| compound | symmetry | system | method | remark | lowest value of q among the stable charge states [e] |
|---|---|---|---|---|---|
| ferroelectric orthorhombic ZrO$_2$ | - | B replacing O ($\mathrm{B_{O}}$), Wyckoff 4a site, coordinated by 4 Zr and 3 O, mean neighbour distance 2.35 Å | r2SCAN with HSE06 band edges | a charge may not be stable; a further charge may be stable | -3 |
| calcium fluoride CaF$_2$ | No. 225 | N replacing F ($\mathrm{N_{F}}$) | DD-RSH-CAM | a further charge may be stable | -2 |
| monoclinic Ga$_2$O$_3$ | - | interstitial F ($\mathrm{F_{i}}$) | r2SCAN with HSE06 band edges | a lower state may be missing | -1 |
| cubic BAs | No. 216 | interstitial W ($\mathrm{W_{i}}$) | r2SCAN with HSE06 band edges | a lower state may be missing | 0.00 |
| 2H-MoSe2 | P63/mmc | C on Mo's site | DD-RSH-CAM | a charge may not be stable | -2 |
| diamond (C) | - | interstitial P ($\mathrm{P_{i}}$) | DD-RSH-CAM | a lower state may be missing; a further charge may be stable; this method missed its lab check | -1 |
| α-SnO | No. 129 | interstitial Ta ($\mathrm{Ta_{i}}$) | r2SCAN+rVV10 with HSE06 band edges | a lower state may be missing; this method missed its lab check | 0.00 |
| gallium phosphide GaP | - | interstitial C ($\mathrm{C_{i}}$) | HSE06 hybrid DFT | a lower state may be missing; a charge may not be stable; this method missed its lab check | -2 |
| ferroelectric LiNbO3 | R3c | La on Li's site | DD-RSH-CAM | a further charge may be stable | 0.00 |
| ferroelectric orthorhombic HfO$_2$ | - | interstitial Au ($\mathrm{Au_{i}}$) | HSE06 hybrid DFT | a lower state may be missing; the carriers may be the host's own; a further charge may be stable; this method missed its lab check | -1 |
| 4H-SiC | - | Er on C's site, on the 2a site with 4 Si neighbours at a mean 1.89 Å | DD-RSH-CAM | a further charge may be stable; this method missed its lab check | -1 |
| B3 AlP | - | interstitial Ta ($\mathrm{Ta_{i}}$) | r2SCAN with HSE06 band edges | a lower state may be missing | 0.00 |
| zinc blende GeSi | No. 216 | Ba replacing Ge ($\mathrm{Ba_{Ge}}$) | r2SCAN with HSE06 band edges | a further charge may be stable; a charge may not be stable | -2 |
| 2H-MoS$_2$ | No. 194 | Ag replacing Mo ($\mathrm{Ag_{Mo}}$) | r2SCAN+rVV10 with HSE06 band edges | a further charge may be stable | -2 |
| anatase TiO$_2$ | - | interstitial Ru ($\mathrm{Ru_{i}}$) | HSE06 hybrid DFT | a lower state may be missing; a further charge may be stable; this method missed its lab check | 0.00 |
| indium aluminum arsenide In$_3$AlAs$_4$ | No. 215 | interstitial Co ($\mathrm{Co_{i}}$), alloy with ordered site occupancies | r2SCAN+rVV10 with HSE06 band edges | a lower state may be missing; a further charge may be stable | 0.00 |
| α-AlF$_3$ | No. 167 | Sb replacing Al ($\mathrm{Sb_{Al}}$) | HSE06 hybrid DFT | a charge may not be stable; a further charge may be stable | -3 |
| alpha-quartz GeO$_2$ | No. 152 | interstitial Ta ($\mathrm{Ta_{i}}$) | r2SCAN with HSE06 band edges | a lower state may be missing; a further charge may be stable; the guest may have taken a host atom's site | 1 |
| hafnium zirconium oxide HfZrO$_4$ | No. 65 | Ta replacing Hf ($\mathrm{Ta_{Hf}}$) | r2SCAN with HSE06 band edges | the carriers may be the host's own; a charge may not be stable; a further charge may be stable; this method missed its lab check | -3 |
| C-type Y$_2$O$_3$ | - | Zr replacing Y ($\mathrm{Zr_{Y}}$), at the 8a Wyckoff position with 6 O nearest neighbours, average distance 2.28 Å | HSE06 hybrid DFT | a lower state may be missing; the carriers may be the host's own; a charge may not be stable; a further charge may be stable; this method missed its lab check | -1 |
| YAG (Y3Al5O12) | Ia-3d | B on Y's site | HSE06 hybrid DFT | the carriers may be the host's own; a charge may not be stable | -2 |